Simulation summary

Crystal  Space group  Case  Method  Remark  Result
α-cristobalite SiO2(101) with 4.9 single silanols per nm²  -  band of the scissor of OH2 bonded to La (one mode per cell) at the reacting site before the step La-O-H* + HfCl4 → La-O-HfCl3* + HCl (earlier: LaCp3 binds at O-H and loses Cp as CpH, then H2O replaces the grafted group's Cp with OH, releasing CpH (twice)), 1.6 nm² cell  rev-vdW-DF2  such values missed their lab check in r2SCAN+rVV10; other bonds also changed, which the equation doesn't show  harmonic wavenumber 1606 cm-1
amorphous InGaZnO4 with 6.9 OH per nm²  -  loss peak (mostly the O-H stretch of OH bonded to Ga and In) in the infrared difference spectrum (after less before, reacting groups only, field normal to the surface, 20 cm-1 line width) of the step O-H* + ZnEt2 → O-ZnEt* + C2H6, 1.2 nm² cell  r2SCAN+rVV10  such values missed their lab check in r2SCAN+rVV10; one small patch, and a learned potential made the glass; noisy force constants; the product may have lower forms  harmonic wavenumber 3804 cm-1
bare Pt(111)  -  band of the symmetric Ru-O stretch of O bonded to Pt and Ru (one mode per cell) at the reacting site after the step RuO4 → RuO3* + O*, 1.1 nm² cell  DFT-PBEsol  such values missed their lab check in r2SCAN+rVV10; the product may have lower forms  harmonic wavenumber 742 cm-1
clean Si0.5Ge0.5(001)-2×1  -  band of the rock of BH2 bonded to Si (one mode per cell) at the reacting site after the step BH3(g) → BH2* + H* (at the two atoms of one dimer (bare Si and bare Si)), 2.5 nm² surface cell  r2SCAN+rVV10  the product may have lower forms  harmonic wavenumber 593 cm-1; harmonic wavenumber with D in place of H 479 cm-1
bare Mo(110)  -  band of the symmetric Mo-C stretch of CH bonded to two C and three Mo (mixed with the Mo-C stretch of C bonded to three C and Mo; one mode per cell) at the reacting site after the step Pt(MeCp)Me3 → Pt(MeCp)Me2* + Me*, 1.1 nm² cell  DFT-PBEsol  such values missed their lab check in r2SCAN+rVV10; other bonds also changed, which the equation doesn't show; the product may have lower forms  harmonic wavenumber 353 cm-1
hydroxylated (001) surface of monoclinic HfO2 with 7.6 bridging OH groups per nm²  -  band of the O-H stretch of hydrogen-bonded OH bonded to two Hf (3 modes per cell) at the reacting site before the step O-H* + MoO2Cl2 → O-MoO2Cl* + HCl, 1.1 nm² surface cell  r2SCAN+rVV10  such values missed their lab check in r2SCAN+rVV10  harmonic wavenumber (intensity-weighted mean) 3442 cm-1; harmonic wavenumber with D in place of H 2506 cm-1
amorphous Si3N4 with 4.3 NH2 and 4.3 NH per nm²  -  band of the bend of NH bonded to Hf and Si (mixed with the Si-N stretch of NH bonded to Hf and Si; Hf-N stretch of NH bonded to Hf and Si; one mode per cell) at the reacting site after the step N-H* + HfCl4 → N-HfCl3* + HCl, 1.2 nm² cell  rev-vdW-DF2  such values missed their lab check in r2SCAN+rVV10; one small patch, and a learned potential made the glass; the product may have lower forms  harmonic wavenumber 921 cm-1
cubic Y2O3  Ia-3  Hf on Y's site next to interstitial H, charge -1, C1 symmetry, local vibrational mode: the highest of 3  DFT (r2SCAN)  -  harmonic wavenumber 1174 cm-1; harmonic wavenumber (D in place of the defect's H) 841 cm-1
gallium nitride  -  gallium vacancy next to gallium-site aluminum, charge -3, C1 symmetry, local vibrational mode: the 3rd highest of 5 found about its light atoms, in a phonon gap  HSE06 at r2SCAN's lattice  its lab check passed, but had no case like this  harmonic wavenumber 462 cm-1
bare Rh(111) surface  -  band of the C-O stretch of CO bonded to three Rh (one mode per cell) at the reacting site after the step CoCp(CO)2 → Co(C5H5)(CO)* + CO*, 1.0 nm² surface cell  DFT-PBEsol  such values missed their lab check in r2SCAN+rVV10; the product may have lower forms  harmonic wavenumber 1720 cm-1
bare Ru(0001) surface  -  loss peak (mostly the Si-H stretch of SiH bonded to three Ru) in the infrared difference spectrum (after less before, reacting groups only, field normal to the surface, 20 cm-1 line width) of the step SiH3* → SiH2* + H* (earlier: SiH4 dissociates at its bond to H), 1.0 nm² surface cell  r2SCAN+rVV10  such values missed their lab check in r2SCAN+rVV10; other bonds also changed, which the equation doesn't show; the product may have lower forms  harmonic wavenumber 2210 cm-1
hydroxylated (0001) surface of hexagonal La2O3 with 10.0 OH groups per square nanometer  -  band of the bend of OH bonded to Hf and two La (the highest in wavenumber of 4 such; one mode per cell) at the reacting site after the step O-HfCl3* + H2O → O-HfCl2(OH)* + HCl (earlier: HfCl4 binds at O-H and loses Cl as HCl), 1.2 nm² surface cell  r2SCAN+rVV10  such values missed their lab check in r2SCAN+rVV10; one of several forms of this termination; the product may have lower forms  harmonic wavenumber 824 cm-1; harmonic wavenumber with D in place of H 600 cm-1
bare Cu(111) surface  -  band of the antisymmetric N-C stretch of CH3 bonded to N (mixed with the rock of CH3 bonded to N; the higher in wavenumber of 2 such; one mode per cell) at the reacting site after the step SiMe3(NMe2) → SiMe3* + NMe2*, 0.9 nm² surface cell  rev-vdW-DF2  such values missed their lab check in r2SCAN+rVV10; the product may have lower forms  harmonic wavenumber 1107 cm-1
cadmium telluride  -  cadmium-site sodium next to cadmium-site silver, charge 0, Cs symmetry, local vibrational mode: the 4th highest of 4 found about its light atoms, mostly of atoms other than the defect's Na  DFT (r2SCAN)  may lie within the host's longitudinal optical band  harmonic wavenumber 161 cm-1
otherwise H-terminated Si(110)  -  band of the Si-H stretch of SiH bonded to three Si (2 modes per cell) beside the reacting site before the step SiHCl3(g) → SiHCl2* + Cl* (at two bonded surface atoms (bare Ge and bare Ge)), 1.3 nm² surface cell  DFT-PBEsol  -  harmonic wavenumber (intensity-weighted mean) 2085 cm-1
hydroxylated α-Al2O3(0001) (15.3 bridging OH/nm²)  -  band of the skeletal bend at C bonded to three C and Ru (the lower in wavenumber of 2 such; one mode per cell) at the reacting site after the step O-H* + Ru(EtCp)2 → O-Ru(EtCp)* + EtCpH, 1.4 nm² surface cell  rev-vdW-DF2  such values missed their lab check in r2SCAN+rVV10; the product may have lower forms  harmonic wavenumber 572 cm-1
clean Si0.75Ge0.25(001)-2×1  -  band of the Si-H stretch of SiH bonded to three Si (one mode per cell) at the reacting site after the step AsH3(g) → AsH2* + H* (at the two atoms of one dimer (bare Si and bare Si)), 2.4 nm² surface cell  r2SCAN+rVV10  the product may have lower forms  harmonic wavenumber 2161 cm-1; anharmonic wavenumber (Morse estimate) 2082 cm-1; harmonic wavenumber with D in place of H 1555 cm-1
bare TiN(100)  -  band of the Mo-O stretch of O bonded to Mo and Ti (the higher in wavenumber of 2 such; one mode per cell) at the reacting site after the step MoO2Cl2 → MoO2Cl* + Cl*, 1.2 nm² cell  rev-vdW-DF2  such values missed their lab check in r2SCAN+rVV10; the product may have lower forms  harmonic wavenumber 784 cm-1
(OH + H)/AlN(10-10) at full coverage (one OH atop each surface Al, one H atop each surface N)  -  band of the Al-O stretch of OH bonded to Al and Hf (one mode per cell) at the reacting site after the step O-H* + Hf(NMe2)4 → O-Hf(NMe2)3* + HNMe2, 0.9 nm² surface cell  rev-vdW-DF2  the product may have lower forms  harmonic wavenumber 726 cm-1
bare Ir(111)  -  band of the antisymmetric deformation of CH3 bonded to Si (6 modes per cell) at the reacting site before the step SiMe3* → SiMe2* + Me* (earlier: SiMe3(NMe2) dissociates at its bond to NMe2), 1.0 nm² cell  DFT-PBEsol  such values missed their lab check in r2SCAN+rVV10  harmonic wavenumber (intensity-weighted mean) 1364 cm-1
gallium phosphide  -  hydrogen interstitial defect next to a hydrogen interstitial defect, charge 0, D2d symmetry, local vibrational mode: the highest of 3, mainly a stretch of H-H  PBEsol at r2SCAN's lattice  -  harmonic wavenumber (64-site cell, one k-point) 3801 cm-1
rhombohedral lanthanum aluminate  -  hydrogen interstitial defect, charge -1, Ci symmetry, local vibrational mode: the highest of 3  PBEsol at r2SCAN's lattice  -  harmonic wavenumber (80-site cell, one k-point) 2016 cm-1
otherwise H-covered Ge(001)-2×1  -  band of the umbrella of GeH3 bonded to Ge (2 modes per cell) at the reacting site after the step Ge2H6(g) → GeH3* + GeH3* (at the two atoms of one dimer (bare Ge and bare Ge)), 2.6 nm² cell  DFT-PBEsol  the product may have lower forms  harmonic wavenumber (intensity-weighted mean) 725 cm-1
zinc telluride  -  hydrogen interstitial defect next to tellurium-site phosphorus, charge 0, C3v symmetry, local vibrational mode: the 5th highest of 7 found about its light atoms, mostly of atoms other than the defect's H and P, 2-fold degenerate, in a phonon gap  DFT (r2SCAN)  its lab check passed, but had no case like this; the defect has a further local mode, which wasn't calculated  harmonic wavenumber 158 cm-1